First-principles data

CCHCHC* → CHCHC* + C* on the Si/Ti-terminated C54-TiSi2(131) surface (a < b < c) by harmonic transition-state theory on r²SCAN+rVV10//rev-vdW-DF2 (remark: the same calculation in rev-vdW-DF2 missed its lab check on barriers; the surface itself rearranges; the saddle has no imaginary mode on a rigid slab; the barrier may be too low, as DFT didn't follow the whole path) → log10 of the backward rate constant in s⁻¹ (300 °C, per site at unit coverages) 1.5
reaction AlH2(acac)* → AlH(acac)* + H* on Al/Co-terminated CoAl(110), acac: acetylacetonate by harmonic transition-state theory on RPBE//rev-vdW-DF2 → log10 of the backward rate constant in s⁻¹ (300 °C, per site at unit coverages) 11.8, log10 of the reaction probability per collision from the gas (300 °C) 0.0
Mo(C2H5)F5* dissociation to Mo(C2H4)F5* + H* at the (110) surface of molybdenum by harmonic transition-state theory on optB88-vdW//rev-vdW-DF2 (remark: the same calculation in rev-vdW-DF2 missed its lab check on barriers; only an estimate, as no saddle converged; a reactant or product has no intact minimum) → log10 of the backward rate constant in s⁻¹ (300 °C, per site at unit coverages) 5.9
CH3C(CH2)N(a) → CH3C(CH)N(a) + H(a) on CoSi(100)-Co/Si by harmonic transition-state theory on r²SCAN+rVV10//rev-vdW-DF2 (remark: the same calculation in rev-vdW-DF2 missed its lab check on barriers; the slab's lower magnetic state isn't used) → log10 of the backward rate constant in s⁻¹ (300 °C, per site at unit coverages) 9.0
CH3CH(CH3)O* + N2H4* → CH3CH(CH3)OH* + NH2NH* on TiN(100) (N/Ti termination) by harmonic transition-state theory on rev-vdW-DF2 (remark: this method missed its lab check on barriers) → log10 of the backward rate constant in s⁻¹ (300 °C, per site at unit coverages) 13.1
elementary step CH3NCH2* + * → CH3NCH* + H* on Al3Ta(110) with Al termination by harmonic transition-state theory on RPBE//rev-vdW-DF2 (remark: a lower minimum than the products' lies just after the saddle) → log10 of the backward rate constant in s⁻¹ (300 °C, per site at unit coverages) 6.9
the reaction MoF4* → MoF3* + F* on Si-terminated hexagonal MoSi2(10-11) by harmonic transition-state theory on optB88-vdW//rev-vdW-DF2 (remark: the same calculation in rev-vdW-DF2 missed its lab check on barriers; the surface itself rearranges; a bond is so stretched that an adsorbate may be little more than its pieces) → log10 of the backward rate constant in s⁻¹ (300 °C, per site at unit coverages) -1.9
surface reaction CN* → C* + N* over the Si-terminated (111) plane of NiSi2 by harmonic transition-state theory on RPBE//rev-vdW-DF2 (remark: the surface itself rearranges; a lower minimum than the products' lies just after the saddle; a much lower path may exist) → log10 of the backward rate constant in s⁻¹ (300 °C, per site at unit coverages) 4.3
elementary step MoO(NH)* → Mo(NH)* + O* on β-Mo2N(001) (Mo/N termination) by harmonic transition-state theory on RPBE//rev-vdW-DF2 (remark: the program warned about an electronic state; the saddle has no imaginary mode on a rigid slab) → log10 of the backward rate constant in s⁻¹ (300 °C, per site at unit coverages) 7.4
AlH3* dissociation to AlH2* + H* at the (111) surface of rhodium by harmonic transition-state theory on RPBE//rev-vdW-DF2 (remark: a bond is so stretched that an adsorbate may be little more than its pieces) → log10 of the backward rate constant in s⁻¹ (300 °C, per site at unit coverages) 12.7
RuH2(PF3)2* dissociation to RuH(PF3)2* + H* at the (0001) surface of ruthenium by harmonic transition-state theory on r²SCAN+rVV10//rev-vdW-DF2 (remark: the same calculation in rev-vdW-DF2 missed its lab check on barriers; a bond is so stretched that an adsorbate may be little more than its pieces; a ligand is bound by another atom than usual) → log10 of the backward rate constant in s⁻¹ (300 °C, per site at unit coverages) 10.7
WO(OH)Cl2* dissociation to WO2Cl2* + H* at the (110) surface of tungsten by harmonic transition-state theory on RPBE//rev-vdW-DF2 (remark: a pose with a barely broken bond is lower) → log10 of the backward rate constant in s⁻¹ (300 °C, per site at unit coverages) 2.3